[DFT (LDA)] NiPt, (100) slab, approx. thickness: 9 Å, orientation: {111} (parent cubic basis), substitution: Cu for outermost Pt: near-Fermi-level density of states (DOS, window half-width ≈ 0.2 eV) = 1.533 states/eV per atom, spin polarisation near the Fermi level = -56.16 %, largest single-site spin moment (m_max) = 0.620 μB